Computed values

We ran DFT (PBEsol) on a single W adatom on a coherently strained Ag bilayer on a substrate of Mo(110) (remark: not checked against measurements; the adatom is metastable, as it's lower once it enters or rearranges the surface; it may sink or react before it hops; the added element's arrangement is assumed) and found that its exchange diffusion barrier with a surface atom is 0.719 eV.